Simulation summary

CuAl₂ (I4/mcm), C_i-F_i defect pair, θ phase structure, 96-site supercell, 3.85 Å apart, sharing 1 host neighbour, C beside 5 Al, F beside 2 Al
functional: PBEsol on rescaled r²SCAN geometries
remark: not checked against measurements; the interaction reaches far, so further shells and periodic images may matter
binding energy Eb (positive values indicate an attractive interaction): 0.214 eV

3C-SiC(001)-2×1 with H on all other surface sites, reaction C2H5* → H* + C2H4(g) (β-hydride elimination; the group's β H atom goes to the Si atom that bore the alkyl) at the two atoms of one dimer (Si-C2H5 and Si-H), 1.52 nm² cell
functional: HSE06-D3(BJ)//r²SCAN+rVV10
remark: not checked against measurements; other bonds change too
ΔE_rxn (separated products): 3.25 eV
reaction energy ΔE before by-product desorption, products adsorbed: 2.99 eV
E_des of the gaseous product: 0.26 eV

amorphous Al2O3 on amorphous InGaZn4O7, O atom (bonded to 2 Al at 1.78 to 1.81 Å and 1 Zn at 2.20 Å; 4.1 Å from the defect's centre; 0.6 Å into the amorphous Al2O3 from the interface) at an O vacancy with 2 N in place of 2 O beside it (charge +3; spin moment 1 μB; 1.3 Å into the amorphous Al2O3 from the interface) in a stack
functional: PBEsol ΔSCF on HSE06 geometries
remark: atoms' shifts narrowly missed their lab check; one small model of the interface; the mean of any spin-split line; includes a wider rearrangement of the stack; atoms move off their sites
ΔBE(O 1s) vs. the interior mean of defect-free amorphous Al₂O₃: 0.34 eV

Si (Fd-3m), As on an interstitial site at the Frank sessile partial dislocation of interstitial type, Burgers vector 1/3⟨111⟩, line along ⟨110⟩, fault plane (111), core structure: 5/7 ring, with every atom fourfold, one defect per 15.4 Å of line
functional: HSE06 on r²SCAN geometries
remark: the same calculation in r2SCAN missed its lab check
segregation energy to the dislocation with EF at VBM + 0.19 eV, sign chosen so that positive means attraction: 2.66 eV
segregation energy to the dislocation with EF at VBM + 0.8 eV, sign chosen so that positive means attraction: 2.66 eV